Calculated properties

compound & symmetry & system & method & remark & result \\
\hline
h-boron nitride & P63/mmc & antisite nitrogen on the boron sublattice paired with an interstitial hydrogen atom, at the measured lattice, charge -2, spin 1/2, about C1 symmetry, nucleus: B with 3 N at 1.43 to 1.44 Å, 2.39 Å from the atom with the most spin & r²SCAN on HSE06 geometries & in a test radical the isotropic part was over 25% off the all-electron value & ¹¹B Fermi contact term A_iso 28.8 MHz; A_dip(¹¹B) (A∥ = A_iso + 2A_dip) 5.66 MHz \\
hafnon (hafnium(IV) silicate) & - & boron atom occupying a silicon lattice site paired with a boron atom occupying a silicon lattice site, charge -1, spin 1/2, about C1 symmetry, nucleus: B with 4 O at 1.50 to 1.51 Å, part of the defect, 3.53 Å from the atom with the most spin & HSE06 & this charge is never the stable one; in a test radical the isotropic part was over 25% off the all-electron value & ¹¹B Fermi contact term A_iso -0.72 MHz; A_dip(¹¹B) (A∥ = A_iso + 2A_dip) 0.54 MHz \\
wurtzite GaN & P63mc & B on Ga's site next to interstitial F, charge 0, spin 1/2, about Cs symmetry, nucleus: B with 1 F at 1.38 Å and 3 N at 1.62 to 1.63 Å, part of the defect, 3.38 Å from the atom with the most spin & DD-PBE0 on HSE06 geometries & - & ¹¹B Fermi contact term A_iso 8.57 MHz; A_dip(¹¹B) (A∥ = A_iso + 2A_dip) 2.64 MHz; e²qQ/h for ¹¹B 0.73 MHz; Voronoi spin population of the atom 0.012 electrons \\